Relaxed structures from a DFT study of these cases:
- Al on Ga's site with added H near the interface of amorphous SiO2 on β-Ga2O3(-201)
- Al on Ga's site near the interface of amorphous SiO2 on β-Ga2O3(-201)

They can include metastable forms and reference structures, such as a clean host or a free molecule. Learned potentials proposed many of the starting structures, and made any amorphous part.

A periodic cell (Ga60HO156Si33, charge -1), relaxed in HSE06:
250
Lattice="10.5862 0 0 0.3246 10.5813 0 0 0 27.0751" pbc="T T T"
Ga 4.109 6.834 0.316
Ga 7.988 0.598 0.364
Ga 10.256 2.903 0.659
Ga 1.759 4.765 0.686
O 9.773 1.121 0.813
O 3.512 5.161 0.822
O 5.825 7.176 0.918
O 8.037 9.399 0.874
O 8.979 6.56 1.04
O 1.427 3.028 1.091
O 2.069 0.327 1.196
O 10.765 8.906 1.236
Ga 6.375 8.841 1.346
O 6.924 1.647 1.381
O 3.032 8.001 1.363
O 4.109 2.376 1.466
O 6.286 4.479 1.464
O 5.125 10.108 1.51
O 9.051 3.885 1.552
O 0.822 5.998 1.645
Ga 4.556 4.079 2.217
Ga 9.036 8.46 2.244
Ga 0.146 0.075 2.26
Ga 5.308 1.21 2.33
Ga 7.432 3.232 2.292
Ga 6.576 6.101 2.348
Ga 2.471 2.091 2.392
Ga 1.483 7.54 2.423
Ga 3.525 9.602 2.415
Ga 9.681 5.476 2.539
O 7.207 8.005 2.97
O 9.515 10.057 3.219
O 0.783 1.526 3.264
O 1.718 9.302 3.302
O 3.473 0.738 3.45
O 5.768 2.861 3.441
O 2.972 3.676 3.377
O 7.953 5.33 3.45
O 5.067 5.673 3.383
O 10.058 7.305 3.384
O 6.366 0.081 3.598
O 8.542 2.257 3.596
O 0.153 4.362 3.668
O 4.551 8.518 3.653
O 2.332 6.512 3.757
Ga 8.028 0.599 4.149
Ga 10.227 2.677 4.168
Ga 1.845 4.807 4.233
Ga 4.044 6.865 4.273
Ga 6.195 9.043 4.264
Ga 1.572 9.395 5.206
Ga 3.409 0.921 5.305
Ga 5.591 3.062 5.262
Ga 7.797 5.205 5.317
Ga 9.945 7.347 5.26
O 5.095 1.38 5.841
O 7.292 3.511 5.792
O 9.509 5.661 5.788
O 1.052 7.746 5.815
O 3.244 9.809 5.818
O 0.075 0.007 5.928
O 7.871 0.692 6.004
O 10.124 2.803 6.013
O 6.596 6.389 6.042
O 8.726 8.508 5.98
O 2.265 2.124 6.087
O 4.441 4.231 6.092
O 1.693 4.897 6.085
O 3.853 7.006 6.106
O 6.017 9.139 6.077
Ga 10.524 4.554 7.047
Ga 9.408 10.044 7.005
Ga 6.096 0.349 7.112
Ga 0.681 1.53 7.052
Ga 8.316 2.44 7.053
Ga 2.888 3.649 7.136
Ga 5.058 5.768 7.112
Ga 2.084 6.662 7.088
Ga 7.204 7.917 7.113
Ga 4.232 8.79 7.134
O 8.884 4.091 7.89
O 9.539 1.136 7.951
O 6.754 1.877 8.11
O 3.263 5.399 8.121
O 0.531 6.085 8.093
O 5.432 7.533 8.097
O 2.667 8.203 8.095
O 7.6 9.669 8.073
O 4.847 10.354 8.101
O 1.068 3.309 8.158
O 10.408 8.928 8.22
O 1.71 0.469 8.297
O 6.092 4.706 8.343
O 8.242 6.815 8.3
O 3.923 2.603 8.388
Ga 9.936 7.268 8.824
Ga 7.781 5.133 8.912
Ga 1.488 9.394 8.852
Ga 3.368 0.937 8.972
Ga 5.607 3.044 8.986
H 8.806 2.877 9.567
Ga 9.296 1.46 9.89
Ga 3.106 5.489 9.98
Ga 5.262 7.642 9.968
Ga 7.442 9.815 9.952
Ga 0.897 3.376 10.051
O 6.986 8.079 10.384
O 9.148 10.329 10.373
O 4.796 5.942 10.479
O 0.428 1.701 10.599
O 2.589 3.851 10.613
O 9.801 7.281 10.677
O 4.161 8.882 10.683
O 1.277 9.378 10.682
O 3.169 1.126 10.788
O 5.593 3.209 10.848
O 7.664 5.165 10.794
O 2.004 6.726 10.781
O 5.979 0.322 10.863
O 10.331 4.526 11
O 8.189 2.223 11.648
Ga 7.965 7.018 11.6
Ga 10.177 9.222 11.588
Ga 0.454 6.161 11.698
Ga 2.65 8.355 11.724
Ga 5.736 4.899 11.821
Ga 1.444 0.708 11.929
Ga 4.639 10.424 11.946
Ga 6.398 1.784 12.037
Ga 3.538 2.771 11.991
Ga 8.73 4.064 12.065
O 8.605 8.657 12.419
O 6.335 6.491 12.601
O 10.345 0.153 12.687
O 2.901 9.993 12.664
O 4.739 1.561 12.81
O 4.173 4.398 12.834
O 0.672 7.858 12.832
O 1.933 2.299 12.947
O 1.382 5.152 13.047
O 8.941 5.947 12.973
O 3.607 7.277 13.01
Ga 9.072 1.363 13.103
O 5.664 9.348 13.178
O 6.925 3.807 13.262
O 9.694 3.078 13.469
Ga 3.066 5.663 13.542
O 7.448 0.664 13.596
Ga 7.445 9.466 13.563
Ga 5.34 7.624 13.695
Ga 0.843 3.522 13.766
Si 8.415 6.584 14.44
O 7.37 7.832 14.533
Si 0.555 7.896 14.459
Si 6.984 3.934 14.893
O 0.877 9.388 14.966
O 1.649 6.871 15.07
O 9.769 7.263 15.052
O 7.823 5.294 15.249
O 4.824 7.276 15.407
O 0.787 4.181 15.487
O 9.297 0.453 15.645
O 7.648 2.603 15.571
O 5.508 4.032 15.587
O 3.15 5.189 15.694
Si 1.514 5.512 15.959
Si 0.51 10.46 16.103
O 1.185 1.149 16.314
Si 8.102 1.297 16.389
O 3.254 2.816 16.474
Si 4.173 4.137 16.454
Si 4.861 8.065 16.761
O 3.918 9.409 16.848
O 6.867 0.372 16.9
O 6.386 8.508 17.152
Si 2.131 2.024 17.318
O 0.941 5.96 17.38
O 0.517 9.58 17.448
O 8.884 1.743 17.728
O 4.464 4.612 17.985
O 4.263 7.186 18.007
Si 6.757 9.82 18.002
O 3.025 1.077 18.249
O 8.076 4.172 18.199
O 1.291 2.957 18.349
Si 3.819 10.134 18.302
O 9.14 6.446 18.722
Si 4.867 5.951 18.831
O 6.469 6.159 18.843
Si 10.761 6.294 18.758
O 5.372 10.155 18.835
Si 8.43 2.754 18.871
Si 1.004 9.225 18.942
O 7.997 9.552 19.021
Si 7.894 5.492 19.116
O 2.592 9.456 19.147
O 0.751 7.68 19.302
O 7.063 2.231 19.577
Si 0.608 3.471 19.731
O 0.539 5.082 19.745
O 10.561 10.114 19.843
O 9.699 2.866 19.861
O 4.299 5.943 20.347
Si 9.011 9.82 20.261
O 7.898 4.997 20.656
O 8.117 0.479 21.104
Si 6.95 1.575 21.06
O 1.386 3.086 21.07
O 5.505 0.894 21.295
O 9.101 8.578 21.298
O 3.328 10.296 21.712
Si 4.394 5.609 21.942
Si 7.3 4.369 22.026
O 3.542 2.314 22.142
O 7.328 2.752 22.096
Si 4.14 0.835 22.157
O 5.735 4.736 22.162
Si 2.34 3.353 22.336
O 3.037 4.809 22.343
O 0.89 8.81 22.523
Si 9.83 8.673 22.749
Si 2.17 9.797 22.8
O 4.523 6.886 22.926
O 8.265 4.934 23.178
O 1.201 0.609 23.263
O 9.331 7.357 23.549
O 9.284 10.018 23.48
O 4.537 0.543 23.692
O 1.486 3.106 23.715
O 3.066 9.206 23.999
Si 8.283 6.242 24.129
O 6.75 6.674 24.242
Si 0.936 1.726 24.376
Si 5.236 7.2 24.381
O 5.532 8.787 24.616
Si 4.402 9.907 24.63
O 9.945 1.604 24.716
Si 9.008 0.254 24.875
O 7.693 0.738 25.637
O 8.732 5.824 25.6
O 4.31 6.699 25.583
O 1.691 1.417 25.783
O 9.932 9.702 25.881
O 4.085 10.466 26.111
O 0.24 7.238 26.283
O 1.804 9.378 26.296
Si 2.262 0.163 26.653
O 10.711 4.637 26.695
Si 0.376 8.785 26.672
Si 9.806 6.049 26.769
